PBE gives Zr3N2O3 (Cmcm, No. 63) (uniaxial [001] strain of +0.5%) a calculated direct band gap of 2.955 eV.

SevenNet-0 (machine-learned potential) gives HoPtBi (P42/mmc) a formation energy from the elements of -0.84 eV per atom.

r2SCAN gives MnRuO3 (R3c, No. 161) (remark: doubtful: it includes the strain energy of another functional's geometry) a formation energy from the elements of -1.50 eV per atom.

PBEsol gives Zn4Te2SSe (C2) (C2 order) an electron effective mass of 0.10 m0.